Simulation summary

r2SCAN run on Ag2HgGeS2Te2 (space group Fmm2), Sb replacing Te (Sb_Te), 1 of 8 replaced finished: density of states within about 0.4 eV of the Fermi level = 0.133 states/eV per atom
OFR2 run on A15 Nb3Au, Pb replacing Nb (Pb_Nb), 1 of 24 replaced finished: density of states within about 0.4 eV of the Fermi level = 1.075 states/eV per atom
HISS run on CaPt2Zn (space group C2/m), neutral H interstitial, 36-atom cell finished: density of states within about 0.4 eV of the Fermi level = 0.254 states/eV per atom
HISS run on SrPtAl2 (space group R-3m) finished: density of states within about 0.4 eV of the Fermi level = 0.538 states/eV per atom
PBEsol run on ScHfZr2N (space group P2/m), W replacing Sc (W_Sc), 1 of 6 replaced finished: density of states within about 0.4 eV of the Fermi level = 0.814 states/eV per atom
PBEsol run on MnCu4Sn (space group Cm), neutral O interstitial (O_i), cell size N_atoms = 36 finished: density of states within about 0.4 eV of the Fermi level = 0.347 states/eV per atom, spin polarisation near the Fermi level = -2.59 %, net spin moment of the cell = 0.227 μB, largest spin moment on one atom = 3.950 μB
r2SCAN run on TaNbC2 (space group P-6m2), Sn replacing Nb (Sn_Nb), 1 of 8 replaced (remark: doubtful) finished: density of states within about 0.4 eV of the Fermi level = 0.334 states/eV per atom
PBEsol run on Sn4BiTe5 (space group R-3m) (remark: doubtful: it relaxed to a cell whose proportions differ from the given one's by over 8%) finished: density of states within about 0.4 eV of the Fermi level = 0.421 states/eV per atom